{"compound": "(2×1)-reconstructed Ge(100) surface with each dimer atom capped by a single H", "system": "etch step (*Ge)2GeH2 + H(g) → (*Ge)GeH3 + *Ge• (H• breaking the Ge-Ge back bond; once the site has reacted with 1 H2), 1.28 nm² supercell", "method": "r2SCAN+rVV10", "length of the newly formed Ge–H bond in the product [angstrom]": 1.54}